DFT results

Calculations on gaseous Ir(CO)(NH3)⁻ (anion of: ammine(carbonyl)iridium) with ωB97M-V//ωB97X-D3(BJ) yield a 2S+1 (ground state) of 1.

Calculations on interstitial Cu in alpha-Al2O3 in R-3c (charge +2, spin 1/2, about Ci symmetry, nucleus: Al with 6 O at 1.82 to 2.08 Å, 2.84 Å from the atom with the most spin, mean of 2 alike) with r2SCAN on HSE06 geometries (remark: the isotropic part lacks core polarization) yield an isotropic ²⁷Al HFCC of -2.43 MHz and a ²⁷Al anisotropic hyperfine constant b (A∥ = a + 2b) of 0.64 MHz.

With rev-vdW-DF2, we obtain for the elementary step CH3CH2CHC* + * → CH3CHCHC* + H* on Rh(111) (remark: this method missed its lab check) an activation energy (Ea) relative to the adsorbed reactant state of 0.73 eV.

With ωB97M-V without VV10//ωB97X-D3(BJ), we obtain for gaseous RhH(chd) (name: (1,3-cyclohexadiene)hydridorhodium) (remark: not checked against measurements) a mean static electronic polarizability ⟨α⟩ of 15.2 Å3.

Calculations on a neutral He atom interacting with a neutral F atom in vacuum (lowest electronic state found, positive if the F end is positive) with scalar-relativistic r2SCAN yield a μ at 2 Å separation of -0.11 D and a μ at 2.2 Å separation of -0.06 D.

Calculations on the bcc W Σ13(431)[-111] symmetric tilt GB with RPBE (remark: the same calculation in r2SCAN missed its lab check) yield a γGB of 2.267 J m⁻².

Calculations on Al(CH3)3 on Al/Ni-terminated NiAl(110) in the presence of preadsorbed chlorine (7.5 × 10¹⁴ atoms/cm²) (0.94 nm² cell) with r2SCAN+rVV10//rev-vdW-DF2 (remark: the same calculation in rev-vdW-DF2 missed its lab check on clean surfaces) yield an adsorption energy ΔE_ads (exothermic negative) of -0.63 eV.

Calculations on a bilayer of WSSe (S-W-Se from the bottom) in AbA CaC stacking (sites lettered from the bottom, anions in capitals) with rev-vdW-DF2 with spin-orbit coupling (remark: not checked against measurements) yield an Ev(K) vs. top-surface vacuum level of -4.369 eV, a share of the VBM partial charge density in layer 1 from the bottom of 99 %, a share of the VBM partial charge density in layer 2 from the bottom of 1 %, a conduction band edge at a fraction 0.55 of the path from Γ to K with respect to the vacuum level above the slab of -3.662 eV, a layer-resolved CBM weight (layer 1, numbered bottom to top) of 7 % and a layer-resolved CBM weight (layer 2, numbered bottom to top) of 93 %.

With r2SCAN+rVV10, we obtain for a loss peak (mostly the symmetric Si-H stretch of SiH3 bonded to Ge) in the infrared difference spectrum (after less before, reacting groups only, field normal to the surface, 20 cm-1 line width) of the step SiH3* → SiH* + H2(g) (at two bonded surface atoms (Ge-SiH3 and Ge-H)) on Ge(110) surface with all other sites capped by H (1.4 nm² cell) (remark: not checked against measurements; this method's intensities are noisy on Si and Ge, and weak ones by twofold or more; the product may have lower forms) an infrared (IR) absorption intensity lost per simulation cell, as for one line of the same height of 32 km/mol.

With r2SCAN molecular dynamics, we obtain for the recoil ejection of O from the surface of bare amorphous HfO2 (kick along the outward normal to the O atom, which has 2 O-Hf bonds to the surface and is outermost, 1.19 nm² cell at 0 K, one trajectory after a recoil of 10.46 eV) (remark: a learned potential made the glass) a height of the O atom above its initial position at 4.93 fs of 0.54 Å, a height of the O atom above its initial position at 10.66 fs of 1.07 Å, a height of the O atom above its initial position at 16.67 fs of 1.50 Å, a height of the O atom above its initial position at 25.9 fs of 2.02 Å, a height of the O atom above its initial position at 36.91 fs of 2.53 Å and a height of the O atom above its initial position at 49.61 fs of 3.03 Å.

Calculations on NiAs-type SnIr with RPBE (remark: not checked against measurements) yield an a-axis ρ₀λ figure of merit in the constant-mean-free-path approximation of 10.3 ×10⁻¹⁶ Ω m², a ρλ along the c axis at constant λ of 14.7 ×10⁻¹⁶ Ω m² and a product of bulk resistivity and electron mean free path, averaged over current directions, with constant mean free path of 11.4 ×10⁻¹⁶ Ω m².

With transition-state theory on r2SCAN+rVV10, we obtain for the reaction MoCl4* + H2 → MoHCl3* + HCl on β-Si3N4(0001) with 6.0 OH and 6.0 NH per nm², carrying the product of O-H* + MoCl5 → O-MoCl4* + HCl (1.50 nm² cell, gas at 10 Pa) (remark: not checked against measurements; the precursor's own reaction is doubtful; the slab has a lower form) a log10 of the net rate per site in s⁻¹ at 150 °C, for this reaction in the absence of competing ones of -9.6, a log10 of the net rate per site in s⁻¹ at 250 °C, for this reaction in the absence of competing ones of -7.4, a log10 of the net rate per site in s⁻¹ at 350 °C, for this reaction in the absence of competing ones of -5.9 and a log10 of the net rate per site in s⁻¹ at 450 °C, for this reaction in the absence of competing ones of -4.8.

With ωB97M-V//ωB97X-D3(BJ), we obtain for the gas-phase dissociative electron attachment e⁻ + SiF3(SMe) → SiF2(SMe) + F⁻ (remark: not checked against measurements) a thermochemical threshold at 0 K of 3.54 eV.

Calculations on the reaction NHNH* → 2 NH* on Mo/N-terminated β-Mo2N(001) with optB88-vdW//rev-vdW-DF2 (remark: the same calculation in rev-vdW-DF2 missed its lab check) yield an activation energy (Ea) relative to the adsorbed reactant state of 1.10 eV and a transition-state level on the energy profile, with the gas-phase reactant as zero of -2.48 eV.

Calculations on Mg_Zn with added H near the a-HfO2/a-InGaZn4O7 interface (2.3 Å into the amorphous InGaZn4O7 from interface 1) with HISS (remark: one site in one model; not checked against measurements) yield a H binding energy with EF at the valence band edge of a-InGaZn4O7 (free-atom reference, positive = bound) of 6.25 eV, a hydrogen binding energy (positive when bound, relative to the free atom) for a midgap Fermi level in amorphous InGaZn4O7 of 4.55 eV and an Eb(H) at EF = EC of a-InGaZn4O7 (vs. free H atom, Eb > 0 means bound) of 2.85 eV.

With RPBE, we obtain for Al-substituting Ti at the [001] symmetric tilt Σ5 (310) grain boundary in CsCl-type RuAl (one solute atom per 0.84 nm²) (remark: not checked against measurements) a solute-induced change in the work of separation per solute atom in the Rice-Wang model, lowest-energy site on either fracture surface (negative = embrittling) of -0.02 eV.

Calculations on an In atom (bonded to 5 O at 2.08 to 2.14 Å) in amorphous In-Ga mixed oxide with a molar In-to-Ga ratio of 1:2 (defect-free, quenched sample 2) with LAK on r2SCAN geometries (remark: such values missed their lab check, which had only other elements; a learned potential made the glass) yield a C_Q(¹¹⁵In) of -148 MHz.

Calculations on a neutral Mg atom interacting with a neutral W atom in vacuum (lowest electronic state found, spin-unrestricted) with scalar-relativistic r2SCAN yield a net number of unpaired electrons at 1.3 Å of 2, a net number of unpaired electrons at 1.8 Å of 6, a net number of unpaired electrons at 2 Å of 6, a net number of unpaired electrons at 2.2 Å of 6, a net number of unpaired electrons at 2.4 Å of 6 and a net number of unpaired electrons at 2.6 Å of 6.

With r2SCAN+rVV10//rev-vdW-DF2, we obtain for the surface reaction N(CH3)3(ads) + O(ads) → CH3N(CH2)CH3(ads) + OH(ads) on Ru(0001) (remark: the same calculation in rev-vdW-DF2 missed its lab check) an ETS − EIS, with the reactants adsorbed separately as the initial state of 1.58 eV.

Calculations on gaseous WF4Cl2 (name: dichlorotetrafluorotungsten) with ωB97M-V//ωB97X-D3(BJ) (remark: not checked against measurements) yield a vertical IE of 12.55 eV, a first adiabatic ionization energy of 11.18 eV, a vertical electron affinity of 3.57 eV and an adiabatic electron affinity (AEA) of 3.85 eV.

With r2SCAN+rVV10 on rescaled rev-vdW-DF2 geometries, we obtain for As in place of one Ni atom 3.3 Å below the Ni/Si-terminated NiSi(010) surface (axes b < a < c) (remark: the same calculation in rev-vdW-DF2 missed its lab check on pure metals) a substitutional formation energy E_f (μ_As from gaseous AsH3 minus 3/2 H2, μ_Ni from ferromagnetic solid Ni) of 3.00 eV and a segregation energy E_seg with respect to the same type of site at a depth of 5.0 Å (negative if this site is favoured) of -0.16 eV.

With transition-state theory on rev-vdW-DF2//r2SCAN+rVV10, we obtain for the reaction Ru(tmm)(CO)3 → Ru(tmm)(CO)2* + CO (Ru(tmm)(CO)3 = tricarbonyl(trimethylenemethane)ruthenium) at a full inhibitor layer of butanoic acid (bound by nPrCOOH + OH* → C4H7O2* + H2O; 3.4 per nm²) on amorphous SiO2 with 4.1 OH per nm² (1.45 nm² cell, gas at 10 Pa) (remark: not checked against measurements; an unconfirmed saddle; one patch of a glass that a learned potential made; the separated products may be too high; the slab has a lower form; with estimated vibrations) a log10 of the net rate per site in s⁻¹ at 150 °C, for this reaction in the absence of competing ones of -19.7, a log10 of the net rate per site in s⁻¹ at 250 °C, for this reaction in the absence of competing ones of -16.2 and a log10 of the net rate per site in s⁻¹ at 350 °C, for this reaction in the absence of competing ones of -13.9.

With LAK on r2SCAN geometries, we obtain for an In atom (bonded to 5 O; 3.98 Å from the defect) at an O vacancy (charge +2; the missing O was bonded to 2 In and 1 Zn; nearest metals Zn at 2.0 Å, In at 2.3 Å, In at 2.6 Å, Ga at 3.2 Å and Zn at 3.3 Å) in non-crystalline In–Ga–Zn oxide with [In]:[Ga]:[Zn] = 3:1:2 (remark: such values missed their lab check, which had only other elements; a learned potential made the glass) a C_Q(¹¹⁵In) of 174 MHz.

With LAK ΔSCF on r2SCAN geometries, we obtain for an O atom (neighbours Ga at 1.80 Å (which has 3 O), Zn at 1.90 Å (4 O), In at 2.12 Å (5 O); 2.81 Å from the defect) at an O vacancy holding one H (charge +1; as H on metal; the missing O was bonded to 2 Ga and 1 Zn; nearest metals Ga at 1.8 Å, Ga at 1.9 Å, Zn at 2.6 Å, Zn at 3.0 Å and Zn at 3.2 Å) in reduced-density amorphous InGaZnO4 (ρ = 5.24 g cm⁻³) (remark: not checked against measurements; a learned potential made the glass; without the cell's charged background, about 0.2 eV higher per unit of positive charge) a XPS chemical shift ΔEb of the O 1s level relative to its mean in the defect-free film of 0.17 eV.